Simulation summary

Formula  Space group  System  Method  Remark  Result
manganese distannide  I4/mcm  (101)-oriented surface, 6.2 Å thick film  CHGNet 0.3.0 (machine-learned potential)  -  surface energy 0.46 J/m2
Al4GeO8  C2/m  neutral vacant Al site (4-fold site), 26-atom cell, μi = μi(pure element)  r2SCAN  -  formation energy 12.77 eV
rock-salt strontium monotelluride  Fm-3m  I incorporated on the Te sublattice, site fraction 1/16  PBE  doubtful  substitution energy 0.67 eV
Sm2O2Te  I4/mmm  (101) surface, 3.8 Å film  r2SCAN  -  ionization potential 3.68 eV